With DFT (r2SCAN), we obtain for NaBiW2O8 in I-4 a high-frequency dielectric constant of 4.52. With DFT (r2SCAN), we obtain for C4 K1 N4 Tl1 in I4_1/a a high-frequency dielectric constant of 2.32, a frequency of the softest optical mode at the Brillouin-zone center of 46 cm-1 and a highest zone-centre vibrational frequency including the LO shift of 2243 cm-1. Calculations on cubic perovskite CsCaF3 with DFT (r2SCAN) yield a high-frequency dielectric constant of 2.27, a wavenumber of the softest optical phonon of 95 cm-1 and a phonon ω_max of 454 cm-1. With DFT (r2SCAN), we obtain for C2 Hg1 N2 O2 in R-3m a high-frequency dielectric constant of 3.08. With DFT (r2SCAN), we obtain for Se3 Th1 in P2_1/m a high-frequency dielectric constant of 6.44. As measured, F2 Mg1 (rutile, P42/mnm) has an electronic permittivity of 1.9. Calculations on F2 Mg1 in I4_1/amd with DFT (r2SCAN) yield a high-frequency dielectric constant of 1.87. With DFT (r2SCAN), we obtain for K2SiSb2 in Ibam a high-frequency dielectric constant of 7.05. With DFT (r2SCAN), we obtain for Hg2 Se4 Sn1 in I-42m a high-frequency dielectric constant of 8.54, a wavenumber of the softest optical phonon of 33 cm-1, a highest zone-centre vibrational frequency including the LO shift of 239 cm-1, a greatest of the three principal refractive indices of 2.93 and a ⟨Z*⟩(Sn) of 3.09 e. With hybrid DFT (HSE06), we obtain for Rb3YF6 in I4/mmm a high-frequency dielectric constant of 1.81, a frequency of the softest optical mode at the Brillouin-zone center of -101 cm-1 and a highest zone-centre vibrational frequency including the LO shift of 481 cm-1. With DFT (r2SCAN), we obtain for Nb1 O6 Sc1 Ti1 in P4_2nm a high-frequency dielectric constant of 5.85, a frequency of the softest optical mode at the Brillouin-zone center of -87 cm-1 and a highest zone-centre vibrational frequency including the LO shift of 825 cm-1. Calculations on F4 Lu1 Na1 in P2_1/c with DFT (r2SCAN) yield a high-frequency dielectric constant of 2.01, a frequency of the softest optical mode at the Brillouin-zone center of 48 cm-1 and a highest zone-centre vibrational frequency including the LO shift of 540 cm-1. With DFT (r2SCAN), we obtain for ZrTiO4 in Pc a high-frequency dielectric constant of 5.66, a frequency of the softest optical mode at the Brillouin-zone center of 77 cm-1, a highest zone-centre vibrational frequency including the LO shift of 877 cm-1 and a mean wavenumber of the polar vibrational modes of 137 cm-1. Calculations on O4 P1 Y1 in Cmcm with DFT (r2SCAN) yield a high-frequency dielectric constant of 2.89, a frequency of the softest optical mode at the Brillouin-zone center of -61 cm-1 and a highest zone-centre vibrational frequency including the LO shift of 1178 cm-1. Calculations on Cs2 O4 U1 in I4/mmm with DFT (r2SCAN) yield a high-frequency dielectric constant of 3.80, a frequency of the softest optical mode at the Brillouin-zone center of 67 cm-1, a highest zone-centre vibrational frequency including the LO shift of 757 cm-1 and a mean wavenumber of the polar vibrational modes of 158 cm-1. With DFT (r2SCAN), we obtain for Be1 Li1 P1 in P4/nmm a high-frequency dielectric constant of 7.49, a frequency of the softest optical mode at the Brillouin-zone center of 206 cm-1 and a highest zone-centre vibrational frequency including the LO shift of 638 cm-1. Calculations on O5 S1 U1 in P2_1/m with DFT (r2SCAN) yield a high-frequency dielectric constant of 3.18, a wavenumber of the softest optical phonon of 34 cm-1, a highest zone-centre vibrational frequency including the LO shift of 1030 cm-1 and a width of the range with a negative dielectric constant within the 770–1250 cm⁻¹ window of 0 cm-1. With DFT (r2SCAN), we obtain for trigonal NaLiSO4 a high-frequency dielectric constant of 2.25, a wavenumber of the softest optical phonon of 67 cm-1, a highest zone-centre vibrational frequency including the LO shift of 1219 cm-1 and a Pekar factor 1/ε_∞ − 1/ε_0 of 0.286. With DFT (r2SCAN), we obtain for ordered Ta0.5Nb0.5BO4 in I-4m2 a high-frequency dielectric constant of 5.12, a frequency of the softest optical mode at the Brillouin-zone center of 156 cm-1 and a highest zone-centre vibrational frequency including the LO shift of 1154 cm-1. With DFT (r2SCAN), we obtain for K2Ca3Si3O10 in P-1 a high-frequency dielectric constant of 2.76, a frequency of the softest optical mode at the Brillouin-zone center of 51 cm-1, a highest zone-centre vibrational frequency including the LO shift of 1114 cm-1 and a mean wavenumber of the polar vibrational modes of 191 cm-1. With DFT (r2SCAN), we obtain for Be1 Li2 Se2 in Ibam a high-frequency dielectric constant of 4.50. With DFT (r2SCAN), we obtain for F3 In1 in Pm-3m a high-frequency dielectric constant of 2.02, a frequency of the softest optical mode at the Brillouin-zone center of 115 cm-1 and a highest zone-centre vibrational frequency including the LO shift of 628 cm-1. Calculations on β-Na2S2 in P63/mmc with DFT (r2SCAN) yield a high-frequency dielectric constant of 3.73, a wavenumber of the softest optical phonon of 67 cm-1, a highest zone-centre vibrational frequency including the LO shift of 450 cm-1 and a frequency of Na vibrating in phase with its periodic images of 171 cm-1. With hybrid DFT (HSE06), we obtain for B3 Hg1 Li1 O6 in P-1 a high-frequency dielectric constant of 2.40, a frequency of the softest optical mode at the Brillouin-zone center of 37 cm-1 and a highest zone-centre vibrational frequency including the LO shift of 1593 cm-1. Calculations on Ag1 Lu1 S2 in I4_1md with DFT (r2SCAN) yield a high-frequency dielectric constant of 7.08.